Within r2SCAN+rVV10, a Co interstitial (Coᵢ) in alpha-GeTe is found to have a distance from the Co atom to its nearest neighbour, Ge (charge +1) of 2.48 Å and a distance from the Co atom to its nearest neighbour, Ge (charge -1) of 2.28 Å.